{"compound": "ScBiO₄", "space_group": "C2/c", "system": "on the lattice of YBiO4", "method": "GGA-PBEsol", "lowest optical phonon frequency at Γ (imaginary shown as negative) [cm⁻¹]": 87.16}
{"compound": "ZrMo₂N", "space_group": "P4/nmm", "method": "PET-OMAD-S (machine-learned potential)", "lowest optical phonon frequency at Γ (imaginary shown as negative) [cm⁻¹]": 96.26}